Calculated properties

gaseous FeS, name: iron monosulfide by ωB97X-D3(BJ) -> Fe–S distance 2.001 Å
gaseous FeS2⁻, sextet, anion of: iron disulfide by ωB97X-D3(BJ) -> centre-to-ligand Fe–S distance 2.087 Å, S–Fe–S angle 179 deg